| compound | symmetry | lab value | functional | calculated band gap [eV] |
|---|---|---|---|---|
| Ca₄HfN₄ | I4̄2m | - | r²SCANh | 1.72 |
| GaTi₂VO₈ | Pmma | - | HSE06 | 2.86 |
| Cu₃ZnTi₂₄Se₄₈I | Pm | - | r²SCAN+rVV10 | 0.00 |
| PtGe15O32 | C2 | - | r²SCANh | 3.42 |
| InSe₃ | P1 | - | HSE06 | 1.45 |
| rhombohedral BaTiO₃ | - | BaTiO3 (perovskite, P4mm): band gap = 3.3 eV (approximate) | HSE06 | 4.11 |
| NaBa₇Sr₁₆Fe₁₆N₃₂ | Pm | - | HSE06 | 0.00 |
| Li5Zn2N3 | R3m | - | HSE06 | 1.21 |
| CaBiO₂Cl | Cmcm | - | HSE06 | 4.55 |
| Rb₂Mg₃Mo₆O₁₆ | P3̄m1 | - | HSE06 | 1.65 |
| MgBeSi2As4 | I-4 | - | HSE06 | 1.78 |
| LiBe₂InTe₄ | I4̄ | - | HSE06 | 2.02 |
| Y2SiO4Te | Pbcm | - | G0W0 with spin-orbit coupling | 3.40 |
| Mg₃Mn(BF₄)₈ | P2/m | - | r²SCAN+rVV10 | 4.72 |
| Sb3NF6 | R3 | - | HSE06 | 5.09 |
| LuInSe2 | R-3m | - | HSE06 | 0.91 |
| Cd₇ZnSe₈S₈ | R3 | - | r²SCAN | 1.26 |
| Mg₂MnN₂ | I4/mmm | - | r²SCAN+rVV10 | 0.00 |
| WO3 | R3 | WO3 (P21/c): band gap = 2.7 eV | HSE06 | 4.43 |
| CaNb₂O₆ | Pnma | - | HSE06 | 4.65 |
| Li₂GdScNb₂₀O₃₂ | P1 | - | HSE06 | 1.01 |
| Sr₅O₂(AsO₃)(AsO₄) | P2₁ | - | HSEsol | 4.21 |
| Ti₄WGe₅Sb₅ | P4/n | - | r²SCAN | 0.00 |
| CsPt₃In₄Ga₂ | P3m1 | - | r²SCAN+rVV10 | 0.00 |
| BeSnAs2 | Pna21 | - | G0W0 with spin-orbit coupling | 1.18 |
| Li₂Ca₂MgSn₂Te₆ | R3̄m | - | DD-RSH-CAM with spin-orbit coupling | 1.28 |
| Ta₃Ru₅B₂ | P4/mbm | - | r²SCAN | 0.00 |
| VO | C2/m | - | r²SCAN | 0.00 |
| PdS₂O₇ | Cmcm | - | r²SCAN+rVV10 | 0.84 |
| Pb3MgSe4 | R-3m | - | HSE06 | 0.68 |
| NaLi4H5 | R-3m | - | HSE06 | 4.51 |
| Ag₂TeO₃ | P2₁/c | - | HSE06 | 3.12 |